ice XI (dihydrogen monoxide) by r2SCAN → formation energy per atom -1.05 eV per atom; vs measured: H2O (ice, P63/mmc): formation enthalpy = -292.05 kJ/mol (298 K)
Pb2Au3I13 in R-3 by PBE → formation energy per atom -0.27 eV per atom